{"formula": "B2 VFe", "xc": "HSE", "remark": "doubtful", "net magnetization [μ_B/atom]": 0.44, "observed": "saturation moment per atom 0.49 μB (CuZn type, 0 K, ordered state)"}
{"formula": "tetragonal ordered Cd0.6Hg0.4Se", "sg": "#119", "case": "ε_[100] = +1%, uniaxial", "xc": "HSE", "calculated smallest direct gap [eV]": 0.700, "ΔE vs. the undeformed cell [meV/atom]": 0.420, "σ (uniaxial, tension positive) [GPa]": 0.464}
{"formula": "trigonal BeZnS2 (beryllium zinc sulfide)", "sg": "#156", "xc": "r²SCAN", "a-axis lattice constant [Å]": 3.619, "unit-cell parameter c [Å]": 5.992, "volumetric mass density [g cm⁻³]": 3.383, "average nearest-neighbor distance ⟨d_NN⟩ [Å]": 2.168, "minimum first-shell distance around S [Å]": 2.100, "distance from sulfur to the furthest atom in its first coordination sphere [Å]": 2.315}
{"formula": "Zr3GeO8", "sg": "Pmmm", "xc": "DSH", "calculated smallest direct gap [eV]": 4.132}
{"formula": "rhombohedral CuSn2Sb (copper tin antimonide)", "sg": "#166", "xc": "r²SCAN", "ρ_0λ along c [10⁻¹⁶ Ω m²]": 7.019}
{"formula": "rhombohedral ordered Mg0.4Zn0.6Se", "sg": "#160", "xc": "r²SCAN+D3(BJ)", "remark": "doubtful: it includes the strain energy of another functional's geometry", "formation energy per atom [eV per atom]": -1.07}
{"formula": "tetragonal SrCo2As2 (strontium cobalt arsenide)", "sg": "#139", "xc": "r²SCAN+rVV10", "calculated band gap [eV]": 0.00}
{"formula": "tetragonal HfLu2Au intermetallic", "sg": "#123", "xc": "HSE", "Debye temperature Θ_D from the average sound velocity [K]": 203.3}
{"formula": "orthorhombic CaCu2 intermetallic", "sg": "#74", "xc": "r²SCAN", "incompressibility [GPa]": 65}
{"formula": "hexagonal NbPdSi (niobium palladium silicide)", "sg": "#189", "xc": "vdW-DF3-opt2", "remark": "doubtful: it includes the strain energy of another functional's geometry", "formation energy per atom [eV per atom]": -0.62}
{"formula": "orthorhombic NbMo2W intermetallic", "sg": "#40", "xc": "PET-OMat-S (machine-learned potential)", "volume per atom [Å3/atom]": 16.8}
{"formula": "monoclinic ZrHfS2Se2", "sg": "#10", "xc": "PET-OMat-S+D3(BJ) (machine-learned potential)", "volume per atom [Å3/atom]": 23.1}
{"formula": "Sr4SnTe5", "sg": "I4/mmm", "case": "+1.5% uniaxial strain along [001], other dimensions held", "xc": "WC", "ΔE vs. the undeformed cell [meV/atom]": 2.312, "σ (uniaxial, tension positive) [GPa]": 1.334}
{"formula": "orthorhombic ordered Sc0.5In0.5N", "sg": "#59", "case": "under 6 GPa pressure", "xc": "GGA-PBEsol", "volume per atom [Å3/atom]": 11.6}
{"formula": "trigonal RuCo2Ag intermetallic", "sg": "#156", "xc": "GGA-PBEsol", "volume per atom [Å3/atom]": 12.8}
{"formula": "InGa5BAs7", "sg": "R3m", "case": "-3% uniaxial strain along [0001]", "xc": "r²SCAN", "remark": "without LO-TO splitting", "highest-frequency Γ mode without LO–TO splitting [cm^-1]": 650}
{"formula": "rhombohedral Li2RbSbBr6", "sg": "#148", "case": "(0001) biaxial strain, ε = +0.8%", "xc": "LDA", "volume per atom [Å3/atom]": 31.7}
{"formula": "orthorhombic Cu2GeS3", "sg": "#44", "case": "ε_[001] = -1.2%, uniaxial", "xc": "LDA", "average DOS within approximately ±0.2 eV of the Fermi level [states/eV per atom]": 0.095, "ΔE vs. the undeformed cell [meV/atom]": 0.500, "σ (uniaxial, tension positive) [GPa]": -0.736}
{"formula": "rhombohedral CaB2SiO6", "sg": "#148", "case": "(11-20) biaxial strain, ε = +1%", "xc": "r²SCAN", "ΔE vs. the undeformed cell [meV/atom]": 1.786, "average of the two in-plane principal stresses (tension taken as positive) [GPa]": 2.989}
{"formula": "orthorhombic Ta2Au3 intermetallic", "sg": "#69", "xc": "HISS", "calculated band gap [eV]": 0.00}
{"formula": "tetragonal CaSnS2 (calcium tin sulfide)", "sg": "#123", "xc": "LDA", "min. optical phonon freq. at Γ (imag. as negative) [cm^-1]": 57.94}
{"formula": "tetragonal SrSnN (strontium tin nitride)", "sg": "#129", "xc": "r²SCAN", "a-axis lattice constant [Å]": 4.006, "unit-cell parameter c [Å]": 7.909, "volumetric mass density [g cm⁻³]": 5.764, "average nearest-neighbor distance ⟨d_NN⟩ [Å]": 2.201}
{"formula": "rhombohedral Co2NiAl2 intermetallic", "sg": "#160", "xc": "PET-OMat-S (machine-learned potential)", "remark": "without LO-TO splitting", "highest-frequency Γ mode without LO–TO splitting [cm^-1]": 381}
{"formula": "tetragonal Zr4FePd intermetallic", "sg": "#123", "xc": "r²SCAN", "formation energy per atom [eV per atom]": -0.24}